1. CaRuSiSe5 in P1: r2SCAN magnetization M 0.00 Bohr magnetons per atom
2. Ir2VO7 in Cc: r2SCAN+rVV10 magnetization M 0.00 Bohr magnetons per atom
3. monoclinic Ni2YLaTe5 in P2_1/m, No. 11: r2SCAN+rVV10 magnetization M 0.00 Bohr magnetons per atom
4. triclinic Nb3K2SbO11 in P-1, No. 2: r2SCAN magnetization M 0.00 Bohr magnetons per atom